| Formula | System | Functional | Remark | ⁶⁷Zn quadrupole coupling constant (C_Q) [MHz] |
|---|---|---|---|---|
| a-GaZnO (Ga:Zn = 1:5) | Zn atom (bonded to 4 O; 3.84 Å from the defect) at an O vacancy holding one H (charge +1; as H on metal; the missing O was bonded to 1 Ga and 2 Zn; nearest metals Zn at 1.7 Å, Zn at 1.9 Å, Ga at 2.4 Å, Zn at 2.8 Å and Zn at 2.8 Å) | LAK on r²SCAN geometries | such values missed their lab check; a learned potential made the glass | -15.6 |